DFT results

compound; symmetry; case; functional; remark; result
Fm-3m Rh2P(110) on F-43m ZnS(110); -; -; r2SCAN+rVV10 with HSE06 band edges; this method failed a lab check: a barrier's change between two metals on one substrate; "electron barrier 1.30 eV; hole barrier 2.11 eV"
molybdenum (110) deposited on calcium molybdate (001); -; -; r2SCAN+rVV10 with HSE06 band edges; -; electron barrier 0.559 eV
F-43m ZnS(110) on P-1 HfZrO4(001) [baddeleyite (001)], fit 2; -; -; r2SCAN+rVV10 with HSE06 band edges; -; "valence offset (film less substrate) 1.80 eV; conduction offset (film less substrate) -0.161 eV"
cubic lithium sulfide (110)/orthorhombic cesium lead bromide (010), lattice match 2; -; -; r2SCAN+rVV10 with HSE06 band edges; -; "valence offset (film less substrate) -0.754 eV; conduction offset (film less substrate) 1.90 eV"
triclinic Na₄O₅Te; P1̄, No. 2; partner: Ag(001); r2SCAN+rVV10; -; "work of adhesion to Ag(001) by r2SCAN+rVV10 0.57 J/m²; wetting ratio with Ag(001) by r2SCAN+rVV10 0.22; energy of the interface with Ag(001) by r2SCAN+rVV10 1.53 J/m²"
P63mc GaN(11-20) on R-3 ZnSnF6(01-12); -; -; r2SCAN+rVV10; -; "work of separation 1.60 J/m²; shortest distance across 1.88 Å; interface dipole -2.87 eV"
rhombohedral Be₂F₁₇H₄Li₂Lu₃NNa; R3, No. 146; -; an optimally tuned hybrid (PBE-based, with a spin-orbit correction); -; theoretical excess of the least direct gap over the band gap, by the optimally tuned hybrid 0.00 eV
MgAl2Te2O10; P42/mnm; -; r2SCAN; -; net magnetic moment 0.0 μB per atom
Fm-3m TiN(100) on Fm-3m RbF(100); -; -; r2SCAN+rVV10 with HSE06 band edges; this method failed a lab check: a barrier's change between two metals on one substrate; "electron barrier 1.17 eV; hole barrier 6.57 eV"
trigonal calcium metaantimonate (101̄2) covered by polar orthorhombic zirconia (100); -; -; r2SCAN+rVV10; -; "work of separation 1.54 J/m²; shortest distance across 1.91 Å; interface dipole 0.428 eV"
hexagonal SrAs (101̄0) covered by hexagonal SrP (101̄0); -; -; r2SCAN+rVV10; -; "work of separation 2.02 J/m²; shortest distance across 3.04 Å; interface dipole -0.229 eV"
monoclinic niobium pentoxide (100) covered by rhombohedral sodium bismuthate (0001); -; -; r2SCAN+rVV10; -; "work of separation 0.472 J/m²; shortest distance across 2.23 Å; interface dipole -1.58 eV"
silicon carbide (100) [F4̄3m] covered by tetragonal lead tetrafluoride (001); -; -; r2SCAN+rVV10; -; shortest distance across 1.61 Å
trigonal tellurium (101̄0) covered by cubic indium arsenide (110), lattice match 2; -; -; r2SCAN+rVV10; -; "work of separation 0.258 J/m²; shortest distance across 2.79 Å; interface dipole -0.157 eV"
Cr(110) on AlF3(11−20) (rhombohedral trifluoride structure); -; -; r2SCAN+rVV10; -; spacing 1.74 Å
Pt(001) on SrO-ended SrTiO3(001) (cubic perovskite structure); -; -; r2SCAN+rVV10; this method failed a lab check: a work of adhesion's change between two substrates; "work of separation 1.34 J/m²; work of adhesion (at most twice the metal's surface energy) 1.34 J/m²; contact angle 118 degrees"
tetragonal barium orthostannate (001) covered by α-Al (100), lattice match 2; -; -; r2SCAN+rVV10; -; "shortest distance across 1.88 Å; interface dipole 4.04 eV"
interface between yttrium arsenide and indium arsenide (100); -; -; r2SCAN with HSE06 band edges; "this method failed a lab check: a barrier's change between two contacts on one III–V crystal; this method failed a lab check: a barrier's change between two nitrides or other such compounds on Si or Ge"; "electron barrier -0.0836 eV; hole barrier 0.333 eV"
cubic barium stannate (110) covered by rhombohedral barium hexafluorostannate (011̄2); -; -; r2SCAN+rVV10; -; "work of separation 1.45 J/m²; shortest distance across 1.91 Å; interface dipole -0.335 eV"
trigonal magnesium bromide (0001)/cubic silicon (111); -; -; r2SCAN+rVV10 with HSE06 band edges; -; "valence offset (film less substrate) -2.85 eV; conduction offset (film less substrate) 1.49 eV"
In0.1875Ga0.8125As0.6875Sb0.3125/In0.125Al0.625Ga0.25As0.625Sb0.375 on InP(001); -; -; HSE06+SOC; -; "electron barrier from the first layer into the second 0.694 eV; hole barrier from the first layer into the second 0.217 eV; theoretical first layer's gap 0.569 eV; theoretical second layer's gap 1.48 eV"
Ba on CdSe(000-1); -; -; r2SCAN with HSE06 band edges; "this method failed a lab check: a barrier's change between two contacts on one III–V crystal; this method failed a lab check: a barrier's change between two nitrides or other such compounds on Si or Ge"; "electron barrier -0.775 eV; hole barrier 2.19 eV"
Cd₀.₂₅Mg₀.₇₅S₀.₈₁₂₅Se₀.₁₈₇₅/AlAs₁₋ₓPₓ (x = 0.625) interface, strained to GaAs₀.₈₁₂₅P₀.₁₈₇₅ (110); -; -; HSE06+SOC; this method failed a lab check: barrier for electrons; electron barrier from the first layer into the second -0.0382 eV
P41212 SiO2(001) on I4/mmm Sr4As2O(001); -; -; r2SCAN+rVV10; -; "work of separation 2.91 J/m²; shortest distance across 2.27 Å; interface dipole 2.07 eV"